Calculated properties

HISS gives neutral V<sub>Fe</sub> (14-fold site) in Fe<sub>8</sub>Zn (I4/mmm) (27-atom cell) a density of states within about 0.4 eV of the Fermi level of 0.282 states/eV per atom, a spin polarisation near the Fermi level of -36.50 %, a net spin moment of the cell of 64.62 μB and a largest spin moment on one atom of 3.102 μB.